First-principles data

compound & symmetry & case & functional & result \\
\hline
tetragonal MgHfRh4Zn2 & #123 & P4/mmm configuration, 67% heteroatomic pairs & MACE-MPA-0 (machine-learned potential) & relative energy taking the P4/mmm atomic ordering with 100% unlike-species pairs as zero -17.66 meV atom⁻¹ \\
tetragonal Ba$_{4}$BiTe$_{2}$I & I4/mmm & - & LAK & directional harmonic mean hole mass ⟨1/m$_{h}$*⟩⁻¹ 0.389 mₑ \\